First-principles data

formula	case	functional	remark	result
SiO<sub>2</sub>(101) (α-cristobalite, single SiOH: 4.9 nm⁻²)	C atom (in C4H12NO3Si; bonded to 3 H and Si) of the adsorbed product of the step O-SiMe2(NMe2)* + O3 → O-SiMe(NMe2)(CH2-OOOH)* (earlier: SiMe2(NMe2)2 binds at O-H and loses NMe2 as HNMe2), coverage = 0.61/nm2	r2SCAN ΔSCF on r2SCAN+rVV10 geometries	not checked against measurements; the product may have lower forms	C 1s core-level shift with respect to C bound to 3 H and Si in gaseous bis(dimethylamino)dimethylsilane 0.55 eV; C 1s core-level shift in the initial-state approximation, referenced to C bonded to 3 H and Si in gaseous Me2Si(NMe2)2 1.04 eV; final-state effect on the carbon 1s binding energy shift measured from C with 3 H and one Si as bonded neighbours in Me2Si(NMe2)2 vapour -0.49 eV
surface of amorphous InGaZnO<sub>4</sub>, initially clean, with HCl adsorbed at an areal density of 0.9 nm⁻²	reaction HCl(g) → HCl(surface, split or whole), surface unit cell of 1.16 nm²	rev-vdW-DF2//r2SCAN+rVV10	not checked against measurements; one patch of a glass that a learned potential made	mean reaction energy between zero coverage and this coverage -2.29 eV